Simulation summary

With r2SCAN meta-GGA, we obtain for the (110) face of tetragonal Pb3SnSeTe3 (space group P4/mmm) (6.4 Å thin film) (remark: doubtful: it includes the strain energy of another functional's geometry) a surface energy of 0.12 J/m2.